[DFT-PBEsol] Cu2ZnBr4 (space group P-42m, #111): mean electron effective mass = 0.23 m_e
[DFT-HSE06] LiYTe2 (space group P3m1): mean electron effective mass = 0.61 m_e
[DFT-HSE06] PbGeSi2O8 (space group Immm, #71): mean electron effective mass = 0.29 m_e
[DFT (LDA)] MgHgCdS3 (space group Imm2, #44): mean electron effective mass = 0.12 m_e
[r2SCAN+D3(BJ)] K2Na2SeTe (space group P4mm, #99): mean electron effective mass = 0.26 m_e
[DFT-PBEsol] CsKLi2O2 (space group Cm, #8): mean electron effective mass = 0.45 m_e
[r2SCAN+SOC] Ba2Sr2Ti2Se5S3 (space group P1, #1): mean electron effective mass = 1.48 m_e
[r2SCAN+D3(BJ)] Ba3Mg3SbAs2H3 (space group R3): mean electron effective mass = 0.38 m_e
[DFT-PBEsol] K2InBiI5Br (space group P1, #1): mean electron effective mass = 0.38 m_e
[DFT-r2SCAN] K2ScSbTe3S (space group Pm, #6) (remark: doubtful): mean electron effective mass = 0.37 m_e
[DFT-PBEsol] KCaSb (space group P4/nmm, #129): mean electron effective mass = 0.65 m_e
[DFT-PBEsol] LuNbO4 (space group Cmc21, #36): mean electron effective mass = 1.49 m_e
[r2SCAN+rVV10] BaSnWO6 (space group P312, #149): mean electron effective mass = 0.72 m_e
[DFT-HSE06] In2Al3P4As (space group R3m, #160): mean electron effective mass = 0.35 m_e
[mTASK] Ag4Au2TaNbSe3S5 (space group Pm) (remark: doubtful): mean electron effective mass = 2.07 m_e
[DFT-PBEsol] Cs4Mg2SnSi (space group Amm2, #38): mean electron effective mass = 0.20 m_e
[AM05] Sr2GaNbO6 (space group I4/m) (remark: doubtful): mean electron effective mass = 1.39 m_e
[DFT-r2SCAN] ordered Ga0.5Al0.5Sb (space group C2/m, #12) (remark: doubtful: the gap is so narrow that the bands may be inverted): mean electron effective mass = 0.17 m_e
[MS-B86bl] KMgCuS2 (space group P2/c, #13): mean electron effective mass = 0.93 m_e
[mBEEF] Ba2MgF6 (space group P-3m1, #164): mean electron effective mass = 0.95 m_e
[DFT-r2SCAN] Cs2AgBr (space group R3m, #160): mean electron effective mass = 0.40 m_e
[HISS] Mg3ZnGe4As8 (space group P1, #1): mean electron effective mass = 0.13 m_e
[DFT (LDA)] AuScS2 (space group R-3m, #166): mean electron effective mass = 0.35 m_e
[r2SCAN+rVV10] Y2AlInCl8 (space group P-1) (remark: doubtful): mean electron effective mass = 0.96 m_e